Calculated properties

## ZnMn4O5 (P63mc)
r2SCAN+U results
magnetic moment: 0.0 μ_B/atom

## MgSc2ZrO6 (Ibca)
r²SCAN results
magnetic moment: 0.0 μ_B/atom

## GeSe2 (C2/m)
r2SCAN+rVV10 results
magnetic moment: 0.0 μ_B/atom

## tetragonal CaYCo₂C₂ (P4̄m2, no. 115)
r²SCAN results
magnetic moment: 0.0 μ_B/atom

## cubic Rb₂KP (F4̄3m, no. 216)
LAK results
magnetic moment: 0.0 μ_B/atom

## K2CoP (Amm2)
GGA-PBEsol results
magnetic moment: 0.0 μ_B/atom

## tetragonal MnCoAl₂ (P4/mmm, no. 123)
r²SCAN results
magnetic moment: 0.6 μ_B/atom

## monoclinic BaNi₃Se₄ (C2/m, no. 12)
r²SCAN results
magnetic moment: 0.0 μ_B/atom

## monoclinic LiFeAlTe₄ (Pc, no. 7)
r²SCAN results
magnetic moment: 0.0 μ_B/atom

## hexagonal SrF₂ (P6̄2m, no. 189)
r²SCAN results
magnetic moment: 0.0 μ_B/atom

## CuHfO3 (P63/mmc)
r²SCAN results
remark: the magnetic order is undecided
magnetic moment: 0.0 μ_B/atom

## monoclinic Mn₂W₂O₉ (C2/c, no. 15)
r²SCAN results
magnetic moment: 0.0 μ_B/atom

## TaReB (Cmcm)
r²SCAN results
magnetic moment: 0.0 μ_B/atom

## hexagonal Mn₃Fe₃Si₂B (P6̄2m, no. 189)
r²SCAN results
magnetic moment: 1.7 μ_B/atom

## monoclinic Hf₂O₃(TeO₃) (P2₁/c, no. 14)
r2SCAN+rVV10 results
magnetic moment: 0.0 μ_B/atom

## olivine CoPO₄
r2SCAN+U results
magnetic moment: 0.0 μ_B/atom

## triclinic YGe₃N₃ (P1, no. 1)
r²SCAN results
magnetic moment: 0.0 μ_B/atom

## orthorhombic CuMnOSe (Pmmn, no. 59)
r2SCAN+rVV10 results
remark: the magnetic order is undecided
magnetic moment: 0.0 μ_B/atom

## orthorhombic Fe₂MoO₆ (Cmc2₁, no. 36)
HSE results
magnetic moment: 0.0 μ_B/atom

## orthorhombic Mg₅P₃I (Pmma, no. 51)
r²SCAN results
magnetic moment: 0.0 μ_B/atom

## monoclinic LiBa₂Ti₅O₁₃ (Cm, no. 8)
r2SCAN+U results
remark: the magnetic order is undecided
magnetic moment: 0.0 μ_B/atom

## NaTcO(AsO4) (Pna21)
r²SCAN results
magnetic moment: 0.0 μ_B/atom

## monoclinic MnF₃ (C2/c, no. 15)
HSE06+D3 results
remark: the magnetic order is undecided
magnetic moment: 0.0 μ_B/atom

## tetragonal Nb₂V₉SiB₆ (P4/mcc, no. 124)
r²SCAN results
magnetic moment: 0.0 μ_B/atom

## trigonal NiAuSn₂Bi₄ (P3m1, no. 156)
r2SCAN+rVV10 results
magnetic moment: 0.0 μ_B/atom

## orthorhombic PdZrF₈ (Pca2₁, no. 29)
r2SCAN+rVV10 results
magnetic moment: 0.0 μ_B/atom

## Ba2OsC2 (P-3m1)
r²SCAN results
magnetic moment: 0.0 μ_B/atom

## Y2Mn3Ga (R-3m)
r²SCAN results
magnetic moment: 0.0 μ_B/atom

## monoclinic TiGa₂Sn₂ (C2/m, no. 12)
r²SCAN results
magnetic moment: 0.0 μ_B/atom

## AlVO3 (R-3)
r²SCAN results
remark: the magnetic order is undecided
magnetic moment: 0.0 μ_B/atom

## trigonal Al₂SnO₅ (P3̄m1, no. 164)
r2SCAN+rVV10 results
magnetic moment: 0.0 μ_B/atom

## Cs3RbAu4 (Im-3m)
r²SCAN results
magnetic moment: 0.0 μ_B/atom